Computed values

Crystal	Case	Theory	Remark	Energy of the proposed path's top above the adsorbed reactant [eV]
decomposition of Si3H8* to SiH3SiH2SiH2* + H* over silicon-terminated NbSi2(10-12) with preadsorbed iodine (5.2 atoms/nm²)	lateral cell area: 1.53 nm²	RPBE//rev-vdW-DF2	an adsorbed state may be short-lived; the surface itself rearranges; the layer rearranges into a higher form than its reference, and a lower one may exist; no saddle, as the path falls straight to the products; the reactant is unbound in this method, so this means little	0.07
I loss from Ta(NH2)I5* to give Ta(NH2)I4* and I* on the N-terminated (10-11) facet of epsilon-TaN	-	r2SCAN+rVV10//rev-vdW-DF2	the same calculation in rev-vdW-DF2 missed its lab check; no saddle, as the path falls straight to the products	0.02
H elimination from adsorbed SiH3CH3 to adsorbed SiH2CH3 on Si-terminated PtSi(011) (lattice axes b < a < c) carrying 17.7 Pt/nm²	lateral cell area: 1.58 nm²	rev-vdW-DF2	this method missed its lab check on clean surfaces' barriers; an adsorbed state may be short-lived; it may split as it lands; no saddle was found on the path	0.00
Al(CH3)2(ads) → Al(CH3)(ads) + CH3(ads) on mixed-terminated (Al/Ru) RuAl(110)	-	rev-vdW-DF2	this method missed its lab check; no saddle, as the path falls straight to the products	0.00
the reaction SiClF2* → SiClF* + F* on Si/Ti-terminated Ti5Si3(0001)	-	RPBE//rev-vdW-DF2	the program warned about an electronic state; no saddle was found on the path	0.49
the reaction Al(CH3)(Cp)* → Al(CH3)* + (Cp)* on Al-terminated D023-ZrAl3(110)	-	r2SCAN+rVV10//rev-vdW-DF2	the same calculation in rev-vdW-DF2 missed its lab check; no saddle, as the path falls straight to the products; the top lies below the separated reactants or products	-0.08
the reaction Mo((CH3)3CN)(N(CH3)2)2* → Mo(N(CH3)2)2* + (CH3)3CN* on Si-terminated Mo5Si3(110)	-	RPBE//rev-vdW-DF2	no saddle was found on the path	0.53
breakdown of Mo(CO)2(NO) already adsorbed on molybdenum (110) into Mo(CO)2* and NO*	-	rev-vdW-DF2	this method missed its lab check; the barrier may be far too high, as the path may not begin at the reactant's lowest pose; no saddle, as the path falls straight to the products	0.65
reaction Sc(acac)3* → Sc(acac)2* + acac* on Al/Sc-terminated Al3Sc(111) precovered with 2.5 CH3CH(CH2)CH3 per nm²	2.03 nm² cell, acac: acetylacetonate	RPBE//rev-vdW-DF2	the layer rearranges into a higher form than its reference, and a lower one may exist; no saddle, and the path may rise further; the reactant is unbound in this method, so this means little	1.76